DFT results

formula  case  method  electron affinity χ [eV]
CdI2-type HfS$_{2}$  sheet, 1L  optB88-vdW  5.3